## V–V pair (neutral atoms, isolated), lowest-lying state found, measured from the free-atom dissociation limit
scalar-relativistic ωB97M-V results
remark: not checked against measurements
interaction potential at an internuclear distance of 0.5 Å: 999.7 eV
interaction potential at an internuclear distance of 0.6 Å: 526.4 eV
interaction potential at an internuclear distance of 0.7 Å: 280.6 eV
interaction potential at an internuclear distance of 0.8 Å: 155.8 eV
interaction potential at an internuclear distance of 0.9 Å: 88.73 eV
interaction potential at an internuclear distance of 1 Å: 51.06 eV

## clean GaN(10-10), band of the O-H stretch of OH bonded to Ga (one mode per cell) at the reacting site after the step H2O(g) → OH* + H* (at two bonded surface atoms (bare Ga and bare N)), 1.3 nm² cell
r²SCAN+rVV10 results
remark: the product may have lower forms
average length of the stretching bonds: 0.965 angstrom
interatomic force constant along the bond axis, from the Cartesian Hessian: 48.6 eV/Å²

## In-Ga-O in the amorphous phase (In:Ga at. ratio 1:5), In atom (neighbours O at 2.07, 2.12, 2.13, 2.14, 2.26 and 2.64 Å; nearest metal Ga at 3.03 Å; 2.43 Å from the defect) at interstitial H (charge +1; as a hydroxyl; nearest metals In at 2.4 Å, Ga at 2.5 Å, In at 2.6 Å, Ga at 3.0 Å and Ga at 3.4 Å)
r2SCAN results
remark: not checked against measurements; a learned potential made the glass; without the cell's charged background, about 0.2 eV higher per unit of positive charge; with the core hole its sign may differ
initial-state contribution to the In 1s binding energy shift from the average over In atoms in the defect-free film: 0.04 eV
In 1s binding energy shift without final-state effects, relative to the same atom in the absence of the defect: 0.31 eV

## aqueous cleavage of the Si-O bond of SiF2-O in the ring SiF2O(SiH2O)2 (a cluster model of strained SiO2) by F⁻, associative attack at 1 molar etchant, with 3 more water molecules included explicitly
r²SCAN-D4/SMD//B3LYP-D4 results
remark: this method missed its lab check; in ωB97M-V/SMD it lies below a neighboring minimum, so is no barrier from that side
activation free energy from the separated reactants to the first transition state (Si–F bond formation) at 25 °C: 6.9 kJ mol⁻¹

## gas-phase abstraction Ir(EtCp)(chd) + OH → Ir(cyclo[C(CH2CH2)CHCHCHCH])(chd) + H2O, chd: 1,3-cyclohexadiene
transition-state theory with Eckart tunneling on r²SCAN-D4//ωB97X-D3(BJ) results
remark: not checked against measurements
log10(k∞/cm³ molecule⁻¹ s⁻¹) at 100 °C: -9.6
log10(k∞/cm³ molecule⁻¹ s⁻¹) at 200 °C: -10.2
log10(k∞/cm³ molecule⁻¹ s⁻¹) at 300 °C: -10.7
log10(k∞/cm³ molecule⁻¹ s⁻¹) at 400 °C: -11.1

## an NbOI2-type monolayer of NbOI2, at -2% strain along the metal-oxygen chain axis with the other axis held, in a form with no polar shift, on the polar form's lattice
r2SCAN results
remark: not checked against measurements; it has no polar well
energy referenced to the polar configuration: 0.0 meV per 8-atom cell

## gas-phase reaction Al(N(CH3)2)2(acac) → Al(CH3C(O)CHC(CH2)O)(N(CH3)2) + HN(CH3)2, acac: acetylacetonate
rev-vdW-DF2//PBE0-D3(BJ) results
remark: the same calculation in ωB97M-V missed its lab check on main-group barriers; the saddle lies below the separated products
activation enthalpy of an individual reaction step at 298 K: 104.8 kJ mol⁻¹

## gaseous MoCl5(AsH3)⁻, triplet, anion of: (arsine)pentachloromolybdenum
ωB97X-D3(BJ) results
vibrational zero-point energy: 0.863 eV

## InAl7N8 in Cm, interstitial C, an ordered alloy, with the pure elements as reservoirs
r²SCAN with HSE06 band edges results
remark: a lower state may be missing; not checked against measurements
formation energy (EF = Eg/2): 5.00 eV
thermodynamically stable charge state at EF = E_VBM + Eg/2: 1 e

## SiBr3N(CH3)2 adsorbed on Si-terminated Mo5Si3(110)
optB88-vdW//rev-vdW-DF2 results
remark: the same calculation in rev-vdW-DF2 missed its lab check on binding energies
free energy of adsorption with harmonic vibrational contributions at 200 °C and 10 Pa: 0.60 eV
free energy of adsorption with harmonic vibrational contributions at 300 °C and 10 Pa: 0.89 eV
free energy of adsorption with harmonic vibrational contributions at 400 °C and 10 Pa: 1.17 eV

## gaseous TeOF2, name: difluorooxotellurium
ωB97M-V//ωB97X-D3(BJ) results
electron affinity (adiabatic): 2.10 eV

## Ga2O3 (amorphous), O atom (bonded to 3 Ga; 2.65 Å from the defect) at an O vacancy holding one H (charge -1; as H on metal; the missing O was bonded to 3 Ga; nearest metals Ga at 1.3 Å, Ga at 1.8 Å, Ga at 2.5 Å, Ga at 3.0 Å and Ga at 3.1 Å)
r2SCAN results
remark: such values missed their lab check; a learned potential made the glass; metals trap two of the electrons, and in HSE06 such forms are almost never as stable as charge +1
¹⁷O QCC (C_Q): 4.99 MHz
ηQ: 0.14

## amorphous SiO2 with 4.1 OH/nm², MoCl5 adsorbed on a full inhibitor layer of (dimethylamino)trimethylsilane (bound by SiMe3(NMe2) + H* → SiC3H9* + C2H7N; 2.8 per nm²), less one molecule per cell,, slab cell with a surface area of 1.45 nm²
r²SCAN+rVV10 results
remark: not checked against measurements; one patch of a glass that a learned potential made; the slab has a lower form
E_ads of the molecule (negative = bound): -0.66 eV

## TiAlN2 (titanium aluminum nitride) in #141, hydrogen diffusing interstitially, excluding tunneling effects, slowest principal axis of D, parallel to [001]
RPBE + harmonic transition-state theory on rescaled r²SCAN geometries and vibrations results
remark: not checked against measurements; most of the impurity would be trapped at vacancies, so a measured diffusivity would be lower
base-10 logarithm of the diffusivity D (m²/s) at 100 °C: -10.6
base-10 logarithm of the diffusivity D (m²/s) at 400 °C: -8.7
base-10 logarithm of the diffusivity D (m²/s) at 800 °C: -7.9
activation energy for diffusion from the Arrhenius slope at 400 °C: 0.31 eV
log₁₀[D₀/(m² s⁻¹)] at 400 °C: -6.4

## aqueous [Bi(C6H5N3)(OH)(H2O)6]²⁺, distorted dodecahedral, singlet, ligand bound by 1 ring N, protonated at ring N; ligand, in any protonation state: benzotriazole
ωB97M-V/SMD//B3LYP-D4 with no outer waters results
HOMO energy: -9.241 eV
LUMO level (possibly a diffuse orbital): 0.277 eV
continuum solvation free energy ΔG_solv: -818.5 kJ mol⁻¹
electric dipole moment μ (centre-of-mass origin): 4.28 D

## Cu(CH3C(O)CHC(CH2)O)(acac) adsorbed on Al-terminated θ-CuAl2(001), acac: acetylacetonate
rev-vdW-DF2 results
remark: the surface itself rearranges; a bond is so stretched that an adsorbate may be little more than its pieces
shortest Cu–Al bond length between adsorbate and surface: 2.37 angstrom
shortest C–Al bond length between adsorbate and surface: 2.09 angstrom
shortest O–Al bond length between adsorbate and surface: 1.82 angstrom
r_max(C–C), adsorbate-internal bonds: 1.52 angstrom
longest C–O bond in the adsorbed species: 1.52 angstrom
Cu–O bond length in the adsorbate: 2.09 angstrom